Compound & Symmetry & System & Theory & Average bond length from As to its 4 closest atoms [angstrom] \\
\hline
ZnSnAsP & I212121, no. 24 & 1:1 superlattice & HSE06 & 2.536 \\
AgIn3SbAsSe2 & Pmm2, no. 25 & 3:3 superlattice & r2SCAN & 2.655 \\
MgSiAsP & I212121 & 1 + 1 superlattice & HSE06 & 2.471 \\